First-principles data

Hf3Ti3CoSeS (P-6) was studied in DFT-r2SCAN, where its E_f equals -0.77 eV/atom. Within DFT-r2SCAN, Ba2C2Br (C2/c) is found to have an E_f of -0.98 eV/atom. ErV2 (P6/mmm) was studied in MACE-MPA-0 (machine-learned potential) (remark: doubtful: it relaxed to a cell whose proportions differ from the given one's by over 8%), where its lowest optical phonon frequency at Γ (imaginary shown as negative) equals -107.8 cm^-1. Zr2V2Ge3 (No. 12) was studied in PET-OMAD-S (machine-learned potential) (remark: without LO-TO splitting), where its maximum zone-center phonon frequency (no LO-TO splitting) equals 316 cm^-1.